DFT results

Formula	Space group	Case	Theory	Remark	Formation energy E_f [eV]
WP2	C2/m	neutral Cu interstitial, 36-atom cell, P-rich	DFT (PBEsol)	-	2.2
orthorhombic LuSBr	Pmmn, #59	point defect Br(S)[0], 24 atoms per supercell, pure elements as reference	PET-OMat-S+D3(BJ) (machine-learned potential)	-	1.2
tetragonal ZnPd6Co	P4/mmm, #123	point defect O(i)[0], 32 atoms per supercell, pure elements as reference	DFT (PBEsol)	-	0.9
Ca2Ir2GeSi	P4mm	neutral Ca vacancy (14-fold site), 24-atom cell, from the pure elements	r2SCAN meta-GGA	-	2.1
tetragonal Bi2ZnPd9	P4/mmm, #123	point defect Pd(Bi)[0], 24 atoms per supercell, pure elements as reference	DFT-LDA	doubtful: it includes the strain energy of another functional's geometry	1.9
rhombohedral CrTi3ZrC5	R3m, #160	point defect Zr(Cr)[0], 40 atoms per supercell, pure elements as reference	PET-OMat-S (machine-learned potential)	-	-1.2
cubic FeMoV6	Pm-3, #200	point defect Vac(Mo)[0], 32 atoms per supercell, pure elements as reference	r2SCAN meta-GGA	-	2.6
rhombohedral Ni4PtFe3	R-3m, #166	point defect V(Ni)[0] (next to 6 Fe and 6 Ni), 32 atoms per supercell, pure elements as reference	r2SCAN+rVV10	doubtful: it includes the strain energy of another functional's geometry	2.1
tetragonal Mo3Ta	P4/mmm, #123	point defect Ta(Mo)[0] (site 2 of 4), 32-atom simulation cell, Mo-rich chemical potentials	DFT (PBEsol)	-	-0.1
Mg2Co3Ga	R-3m	neutral Mg-on-Ga antisite, 24-atom cell, from the pure elements	HSE06 hybrid DFT	doubtful: it includes the strain energy of another functional's geometry	1.5
rhombohedral Al2GaIn4As7	R3m, #160	point defect In(i)[0], 42 atoms per supercell, pure elements as reference	SevenNet-0 (machine-learned potential)	-	1.8
trigonal Ga2PtY3Mg3	P31m, #157	point defect Y(Mg)[0], 27 atoms per supercell, pure elements as reference	HSE06 hybrid DFT	doubtful: it includes the strain energy of another functional's geometry	0.2
orthorhombic NbTi3Zr2N6	Pmm2, #25	point defect V(Ti)[0] (site 1 of 3), 48 atoms per supercell, pure elements as reference	DFT (PBEsol)	-	2.8
InGa2Al3Sb6	Pm	neutral Ga vacancy (site 1 of 2), 48-atom cell, from the pure elements	r2SCAN meta-GGA	doubtful	2.6
orthorhombic Al2SrSe2Te2	Cccm, #66	point defect Se(Te)[0], 28 atoms per supercell, pure elements as reference	DFT (PBEsol)	-	-0.8
MgCoB	P4/nmm	neutral Co-on-B antisite, 24-atom cell, from the pure elements	SevenNet-0 (machine-learned potential)	doubtful: it relaxed to a cell whose proportions differ from the given one's by over 8%	2.1
trigonal TaZr2Hf2S10	P-3m1, #164	point defect V(S)[0] (site 1 of 5), 45 atoms per supercell, pure elements as reference	HSE06+D3(BJ)	doubtful: it includes the strain energy of another functional's geometry	4.4
orthorhombic Zn2MgTe3	Cmc21, #36	point defect Zn(Mg)[0], 24 atoms per supercell, pure elements as reference	r2SCAN meta-GGA	-	1.0
trigonal Al3PdCo2Zr3	P31m, #157	point defect Pd(Al)[0], 27 atoms per supercell, pure elements as reference	HSE06 hybrid DFT	doubtful: it includes the strain energy of another functional's geometry	0.5
monoclinic Zn3Cd2MgS6	Cm, #8	point defect V(Zn)[0] (site 1 of 3), 36 atoms per supercell, pure elements as reference	r2SCAN meta-GGA	-	4.8
tetragonal ZnPd6W	P4/mmm, #123	point defect Pd(Zn)[0], 32 atoms per supercell, pure elements as reference	r2SCAN meta-GGA	-	1.2
orthorhombic NiCoFe14	Cmmm, #65	point defect Co(Fe)[0] (site 1 of 6), 32 atoms per supercell, pure elements as reference	r2SCAN meta-GGA	-	-0.5
Sn5Ge3Si4	P1	neutral Si vacancy (next to 2 Ge, 1 Si and 1 Sn), 24-atom cell, from the pure elements	r2SCAN meta-GGA	doubtful	1.3
tetragonal Ga2ZnNi9	P4/mmm, #123	point defect Ga(Ni)[0] (site 3 of 4), 48 atoms per supercell, pure elements as reference	DFT (PBEsol)	-	-0.6
tetragonal Cu2BeCl4	I-42m, #121	point defect Cu(i)[0], 35 atoms per supercell, pure elements as reference	DFT (PBEsol)	-	2.8
monoclinic Al3Sc4N7	Cm, #8	point defect V(N)[0] (site 3 of 7), 42 atoms per supercell, pure elements as reference	vdW-DF3-opt1	doubtful: it includes the strain energy of another functional's geometry	3.9
K3Cu3P2	R-3m	neutral Cu-on-P antisite, 32-atom cell, from the pure elements	SevenNet-l3i5 (machine-learned potential)	-	2.4
hexagonal AlNb4C2As	P-6m2, #187	point defect V(Nb)[0] (site 1 of 2), 32 atoms per supercell, pure elements as reference	SG4	-	3.7
rhombohedral Al3Pd3PtGe	R3, #146	point defect V(Pt)[0], 32 atoms per supercell, pure elements as reference	HSE06 hybrid DFT	doubtful: it includes the strain energy of another functional's geometry	2.6
rhombohedral Cu4Ca3	R-3, #148	point defect C(i)[0], 28-atom simulation cell, Cu-rich chemical potentials	rev-vdW-DF2	doubtful: it includes the strain energy of another functional's geometry	1.7
tetragonal MoGeO4	I41md, #109	point defect V(Ge)[0], 24 atoms per supercell, pure elements as reference	r2SCAN+rVV10	doubtful: it includes the strain energy of another functional's geometry	2.8
orthorhombic AsS	P212121, #19	point defect S(i)[0], 32-atom simulation cell, As-rich chemical potentials	DFT-LDA	doubtful: it includes the strain energy of another functional's geometry	-0.3